Calculated properties

[DFT (PBEsol)] SrPb2F6 (strontium lead fluoride) in Immm, no. 71: E_f = -2.88 eV/atom